DFT results

MgTl2Se4 [R-3m]
functional: PET-OMAD-S+D3(BJ) (machine-learned potential)
modulus of rigidity (Hill average): 12.70 GPa
Young's modulus E in the Hill approximation: 34.42 GPa
elastic constant C11: 56.74 GPa
elastic constant C12: 40.17 GPa
elastic constant C13: 20.46 GPa
elastic constant C33: 81.39 GPa

HgSc4As4Se [R3m], +1.5% uniaxial strain along [11-20]
functional: DFT-HSE06
volume per atom: 28.6 Å³/atom